V5Cr3 (R32); LDA (remark: doubtful: it includes the strain energy of another functional's geometry); enthalpy of mixing ΔH_mix with respect to pure Pm-3n chromium and Pm-3n vanadium -6.044 meV atom⁻¹